With DFT-PBEsol, we obtain for Ga₂B₅N₆P (R3m, no. 160) a bulk modulus of 250 GPa.
With DFT-PBEsol, we obtain for Hg₂As₃Br (C2/c, no. 15) a computed band gap E_g of 0.9 eV.
Calculations on MgZrAuZn (F4̄3m, no. 216) with PBEsol+SOC yield an elastic stiffness c44 of 67.35 GPa, a Poisson's ratio (Voigt–Reuss–Hill average) of 0.327, a polycrystalline P-wave velocity of 4.406 km s⁻¹, a transverse elastic wave velocity in the polycrystal of 2.235 km s⁻¹ and a θ_D from elastic constants of 286.3 K.
Calculations on CaYPt₄Ga₂ (P6̄m2, no. 187) with WC yield a density of states within about 0.2 eV of the Fermi energy of 0.458 states/eV per atom.